rev-vdW-DF2+U gives ZnNa2SiTe4 (space group I-4) (2 GPa) a computed electronic band gap of 1.14 eV. HSE06 gives BiInNaH (space group P63mc) a computed min. direct gap of 0.528 eV. PBEsol gives Mn2Gd2O7 (space group C2/m) (-2.4% [100] uniaxial strain) a lattice parameter a of 6.976 angstrom, a b of 9.179 angstrom, a unit-cell parameter c of 5.061 angstrom, a ρ_calc of 5.616 g cm⁻³, an average nearest-neighbor distance of 1.854 angstrom and a minimum first-shell distance around Gd of 2.256 angstrom. r²SCAN predicts that MoAs2 (space group Cmc21) (+2% (001) biaxial strain) has a d_max from As to its first coordination shell of 2.661 angstrom and a lattice strain Δd/d_0 of the (001) planes of -1.372 %. LDA gives IrCo5 (space group P4/mmm) (-1.5% (001) biaxial strain) a D(E) averaged from about 0.2 eV below to about 0.2 eV above E_F of 1.369 states/eV per atom, a spin polarization near E_F of -29.55 % and a highest spin magnetic moment among all atomic sites of 1.598 Bohr magnetons. PBEsol predicts that NbZr2SiC4 (space group P3m1) has a mean atomic volume of 14.1 A^3/atom. r2SCAN+D3(BJ) gives tetragonal CHN (4 GPa) a mean atomic volume of 9.8 A^3/atom. PET-OMat-S (machine-learned potential) gives Co4Mn3 (space group I4mm) a θ_D^el of 450.5 K. SevenNet-l3i5 (machine-learned potential) predicts that Ge5SSe3Te (space group R3m) (R3m order with 29% unlike pairs) has a mean atomic volume of 24.5 A^3/atom. SevenNet-l3i5 (machine-learned potential) gives ordered FeCo2Al0.5In0.5 (space group P4/nmm) a mean atomic volume of 12.5 A^3/atom. HSE06 gives SnSr2O4 (space group P42/ncm) (+0.5% [001] uniaxial strain) a mean atomic volume of 14.9 A^3/atom. HSEsol gives Sc3In2N5 (space group Immm) (+1.5% biaxial strain in the (100) plane) a computed electronic band gap of 1.95 eV. PET-OMat-S (machine-learned potential) gives Zr2NiSi2 (space group Immm) a mean atomic volume of 16.1 A^3/atom. PET-OMAD-S+D3(BJ) (machine-learned potential) predicts that Hg7Se5Te2 (space group R3m) (+0.75% (0001) biaxial strain) has a mean atomic volume of 29.6 A^3/atom. r²SCAN predicts that ordered In0.5Ga0.5S0.5Te0.5 (space group Ima2) (1.5 GPa) has a d_max from Ga to its first coordination shell of 3.395 angstrom and a dilatation ΔV/V of -6.551 %. PBEsol+SOC gives Al3Cr4Hf (space group P4/mmm) a net magnetization of 1.22 μ_B/atom. PBEsol gives TlCs2PO4 (space group Imm2) a CBM effective mass of 0.87 m0. vdW-DF-cx predicts that TiIrCoCu (space group F-43m) has a ΔE_f of -0.31 eV per atom. PET-OMat-S (machine-learned potential) predicts that La2AsSe (space group Fmmm) has a polycrystalline shear modulus in the Voigt-Reuss-Hill approximation of 34.51 GPa, a modulus of elasticity (Hill average) of 88.07 GPa, a maximum phonon frequency at Γ (simulation cell) of 170.7 cm^-1, a ΔE vs. Pmmn order of -1.398 meV atom⁻¹, a ν_VRH of 0.276 and a speed of sound (longitudinal, polycrystalline) of 4.253 km/s. r2SCAN+D3(BJ) predicts that ordered MoReS0.5Se3.5 (space group Cm) (+0.8% [001] uniaxial strain) has a d_max from S to its first coordination shell of 2.390 angstrom and an avg. transverse strain ε_T of -0.215 %. r²SCAN predicts that Na2AuCoO4 (space group Pm) (-2% biaxial strain in the (100) plane) has a highest spin magnetic moment among all atomic sites of 1.672 Bohr magnetons. PBEsol predicts that Cd3Sn3SSe5 (space group P3m1) has a ΔE_f of -0.36 eV per atom. PBEsol predicts that NbSnBaNaO6 (space group F-43m) (remark: without LO-TO splitting) has a top zone-centre optical mode of 837 cm^-1. AM05 gives Hf2Se (space group P63/mmc) a computed electronic band gap of 0.00 eV.